According to r2SCAN, with a core hole, Cs3C14 (C2/m) (element: C) has an average C 1s core-electron binding energy (CEBE) in the core-hole approach of 284.63 eV and a maximum C 1s BE difference between sites of 0.07 eV.